According to GGA-PBEsol, the point defect Sn_i^{×} in SnMnSr (P4/nmm, No. 129) (24-atom supercell, referenced to the pure elements) has a defect formation enthalpy ΔHf of 1.7 eV.
At the HSE level, a neutral Ba vacancy in Ba4SrSn3O12 (Im-3m) (40-atom cell, from the pure elements) (remark: doubtful: it includes the strain energy of another functional's geometry) shows a defect formation enthalpy ΔHf of 10.6 eV.
According to r²SCAN+SOC, the point defect V_Ti^{×} in Al2AuTi (P4/mmm, No. 123) (32-atom supercell, referenced to the pure elements) has a defect formation enthalpy ΔHf of 1.9 eV.
At the GGA-PBEsol level, the point defect Ge_I^{×} (next to 1 Ge and 2 Sr) in a sheet of SrGe2I6 (27-atom supercell, referenced to the pure elements) shows a defect formation enthalpy ΔHf of 4.5 eV.
At the HSE level, the point defect V_Rh^{×} in Sn2RhNiLa (P4/nmm, No. 129) (30-atom supercell, referenced to the pure elements) (remark: doubtful: it includes the strain energy of another functional's geometry) shows a defect formation enthalpy ΔHf of 1.8 eV.
At the r²SCAN level, the point defect V_Al^{×} (site 1 of 3) in Al2GaInP4 (P-4m2, No. 115) (32-atom supercell, referenced to the pure elements) shows a defect formation enthalpy ΔHf of 5.4 eV.
At the PET-OMat-S (machine-learned potential) level, the point defect V_Ta^{×} (next to 4 S and 2 Se) in MoTa3S6Se2 (Imm2, No. 44) (24-atom supercell, referenced to the pure elements) (remark: doubtful: it includes the strain energy of another functional's geometry) shows a defect formation enthalpy ΔHf of 5.6 eV.
According to optPBE-vdW, the point defect V_Ga^{×} (5-fold site) in Ga5Cu6Hf3 (C2/m, No. 12) (28-atom supercell, referenced to the pure elements) (remark: doubtful: it includes the strain energy of another functional's geometry) has a defect formation enthalpy ΔHf of 1.5 eV.